First-principles data

Formula  Symmetry  Functional  Calculated bandgap energy [eV]
LaScSi2O7  C2  hybrid DFT (HSE06)  6.49